Q: What does HSE12s+SOC give for orthorhombic SO₃ (space group Pnma) (remark: doubtful: it relaxed to a cell whose proportions differ from the given one's by over 8%)?
A: The calculated band gap is 2.96 eV.

Task: estimate the PET-OMat-S (machine-learned potential) result for tetragonal Pt₂MnMgSr (space group I4̄m2) (remark: not the ground state).
Answer: elastic constant C44 33.44 GPa, Poisson's ratio (Hill average) 0.330, longitudinal speed of sound in a polycrystal 3.687 km/s, transverse speed of sound in a polycrystal 1.859 km/s and elastic Debye temperature 224.6 K

Task: estimate the DFT (r2SCAN) result for monoclinic NaHClBr (space group Cm) (+1.5% biaxial strain in (100), no Poisson relaxation).
Answer: static dielectric constant 6.6

Q: What does rMS-RPBEl give for hexagonal SnAg₂Ba₂As (space group P6̄m2) (remark: doubtful: it includes the strain energy of another functional's geometry)?
A: The formation energy is -0.67 eV/atom.

Q: What does rigid-ion Morse (force field) give for orthorhombic ordered Sn₀.₇₅Si₀.₂₅O₂ (space group Immm) (remark: without LO-TO splitting)?
A: The highest zone-center phonon is 932 cm-1.

Q: What does PET-OMat-S (machine-learned potential) give for tetragonal CuPt₂Y (space group P4/mmm) (remark: without LO-TO splitting)?
A: The highest zone-center phonon is 200 cm-1.

Task: estimate the MS0 result for LiPtGa (space group P63/mmc).
Answer: volume 14.1 Å³/atom

Q: What does DFT (PBEsol) give for tetragonal HgAg₂GeS₄ (space group I4̄)?
A: The elastic Debye temperature is 203.3 K.

Q: What does r²SCAN+rVV10 give for rhombohedral SnBaNa₂Cl₆ (space group R3)?
A: The formation energy is -2.07 eV/atom.

Q: What does DD-r²SCANH give for HfNb3O6 (space group R-3)?
A: The calculated band gap is 2.38 eV.

Q: What does MACE-MPA-0 (machine-learned potential) give for trigonal Be₂LiNaP₂ (space group P3̄m1)?
A: The volume is 15.6 Å³/atom.

Q: What does DFT-LDA give for monoclinic TaHf₂N₃ (space group C2/m)?
A: The calculated band gap is 0.00 eV.

Task: estimate the DFT-LDA result for triclinic Ca₃At₂I₄ (space group P1̄).
Answer: formation energy -1.94 eV/atom

Q: What does r²SCAN+D3(BJ) give for monoclinic C₂HgN₂S₂ (space group P2₁/c)?
A: The lattice constant a is 5.982 Å, the lattice constant b is 4.070 Å, the lattice constant c is 11.01 Å, the density is 3.924 g/cm³, the mean distance to the nearest neighbour is 1.481 Å and the β of the conventional cell is 90.65 °.
As measured, C2HgN2S2 (monoclinic, C2/m) has a density of 3.73 g/cm³.

Q: What does DFT (r2SCAN) give for tetragonal In₂Ba₂O₅ (space group P4/mmm)?
A: The formation energy is -2.31 eV/atom.

Q: What does BEEF-vdW give for YNi3Ag2 (space group P6/mmm)?
A: The density of states within about 0.2 eV of the Fermi level is 0.767 states/eV per atom.

Task: estimate the DFT (PBEsol) result for Sc5Co4Cu (space group P4/mmm).
Answer: volume 14.9 Å³/atom

Q: What does HISS give for orthorhombic AlNi₂ (space group Cmc2₁)?
A: The volume is 11.5 Å³/atom.

Task: estimate the DFT (PBEsol) result for CsLuSeTe (space group R3m).
Answer: elastic Debye temperature 187.3 K

Q: What does PET-OMat-S (machine-learned potential) give for cubic ordered SrSe₀.₇₅S₀.₂₅ (space group Pm3̄m)?
A: The volume is 30.5 Å³/atom.

Q: What does HISS+SOC give for trigonal Zn₂BeCdS₄ (space group P3m1) (+4.5% [11̄00]/[0001] shear strain)?
A: The calculated band gap is 3.41 eV.

Task: estimate the PBEsol+SOC result for trigonal Ga₂Fe₂S₅ (space group P3̄m1) (+2.4% [112̄0] uniaxial strain) (remark: not the ground state).
Answer: density of states within about 0.2 eV of the Fermi level 0.799 states/eV per atom, largest spin moment on one atom 3.262 μB and largest orbital moment on one atom, in size 0.107 μB

Task: estimate the DFT (r2SCAN) result for cubic AgPtScMg (space group F4̄3m).
Answer: bulk modulus 111 GPa

Task: estimate the HSE06+D3(BJ) result for Sn2SSe2Te (space group P3m1).
Answer: volume 24.9 Å³/atom